Calculated properties

PBEsol run on SnPbSe2 in P4/mmm finished: density ρ = 7.381 g/cm3, mean nearest-neighbour distance = 3.007 Å, avg. distance from Pb to its 6 NNs = 3.008 Å, avg. distance from Sn to its 6 NNs = 3.008 Å
r²SCAN run on Cu3S4 in Fd-3m finished: density ρ = 4.617 g/cm3, mean nearest-neighbour distance = 2.266 Å, unit cell dimension a = 9.717 Å, avg. distance from Cu to its 4 NNs = 2.316 Å